Calculated properties

monoclinic AlMo (C2/m) | DFT-r2SCAN | N(E) within ~0.2 eV of E<sub>F</sub>: 0.580 states/eV per atom | Hill shear modulus: 78.23 GPa | Young's modulus (Voigt–Reuss–Hill average): 205.2 GPa | ν<sub>VRH</sub>: 0.311 | longitudinal wave velocity of the polycrystalline aggregate: 6.522 km s⁻¹ | polycrystalline transverse sound velocity: 3.414 km s⁻¹